Calculated properties

ordered SnS0.5SeTe0.5 in #44, Sb-on-Sn substitution (next to 1 S, 3 Se and 2 Te), 1 in 12 by MS1 → density of electronic states g(E) within roughly 0.4 eV on either side of the Fermi level 0.177 states/eV per atom